Calculated properties

Q: What does DFT-r2SCAN give for BaFe2Ge2 (I4/mmm, no. 139)?
A: The formation enthalpy is -0.2 eV/atom.